Task: estimate the r2SCAN meta-GGA result for the (112) surface of VPd<sub>6</sub>Al (P4/mmm, no. 123).
Answer: work function Φ 4.72 eV